{"compound": "hexagonal cesium nickel bromide", "space_group": "P6_3/mmc", "method": "r2SCAN+rVV10 fit to orders", "Curie–Weiss temperature ΘCW from exchange parameters fitted to magnetic orderings [K]": -40, "experiment": "Curie-Weiss temperature = -85 K"}
{"compound": "tetragonal ZnFeOCl3", "space_group": "P-4m2", "system": "transition: Néel", "method": "r2SCAN+U+rVV10 fit to orders", "Curie–Weiss temperature ΘCW from exchange parameters fitted to magnetic orderings [K]": -671, "magnon band width W_mag (fit to spin configurations) [meV]": 57, "magnon speed from a fit to the energies of magnetic configurations [km/s]": 21.9}